First-principles data

formula & symmetry & system & theory & remark & result \\
\hline
calcium yttrium silver sulfide (Ca$_3$Y$_3$AgS$_8$) & R-3m & neutral V$_{Ca}$ center, relative to the pure elements, supercell of 30 atoms & DFT-HSE06 & - & E$_{form}$ 4.74 eV \\
intermetallic Hf$_3$ZrRu$_4$ & Pmmm & - & rev-vdW-DF2 & - & D(E) averaged from about 0.4 eV below to about 0.4 eV above E$_F$ 0.322 states/eV per atom \\
O3-NaTiS2 & R-3m & neutral H interstitial, 28-atom cell, from the pure elements & DFT-PBEsol & - & E$_{form}$ 1.00 eV \\
Fr2AgAuCl6 & I4/mmm & (100) surface, 14.5 Å film & DFT-HSE06 & - & electron affinity 4.80 eV \\
intermetallic Au$_3$Ag$_2$ & P4/m & neutral Ag$_{i}$ center, 30-atom cell, Au-rich growth conditions & PET-OMAD-S (machine-learned potential) & - & E$_{form}$ 3.94 eV \\
intermetallic Ru$_2$Co$_7$Cu$_7$ & P3m1 & Ir$_{Co}$ center (site 5 of 7), 4.76% Ir doping & DFT-PBEsol & - & D(E) averaged from about 0.4 eV below to about 0.4 eV above E$_F$ 0.852 states/eV per atom; spin polarization near the Fermi level -36.80 %; net spin magnetic moment per cell 30.02 μ_B; largest local magnetic moment (spin contribution) 1.652 μ_B \\
intermetallic RhPdZnAl & P4mm & - & DFT-HSE06 & - & D(E) averaged from about 0.2 eV below to about 0.2 eV above E$_F$ 0.216 states/eV per atom; average Fermi velocity 8.320 10⁵ m/s \\
W$_2$SeTe$_3$ & P2$_1$/m & - & DFT (LDA) & doubtful: it includes the strain energy of another functional's geometry & formation enthalpy -0.21 eV/atom \\
magnesium nickel oxide (MgNi$_2$O$_4$) & I4$_1$/amd & Ga$_{Mg}$ center, site fraction 1/4 & DFT-r2SCAN & - & net spin magnetic moment per cell 9 μ_B; largest local magnetic moment (spin contribution) 1.078 μ_B \\
Ca$_2$NBr & R-3m & (11-20) surface plane, 3.7 Å thick & DFT (LDA) & - & valence band maximum below the vacuum level 3.33 eV \\
zirconium cobalt silicide (ZrCoSi$_3$) & Cmmm & neutral V$_{Co}$ center, relative to the pure elements, supercell of 50 atoms & DFT-r2SCAN & - & E$_{form}$ 1.47 eV \\
ScSeS & P2$_1$ & (100) surface plane, 14.7 Å thick & OFR2 & doubtful: the cells may differ in a second way, such as a distortion that only some of them made, so their differences needn't come from the stated change & electron affinity 3.76 eV \\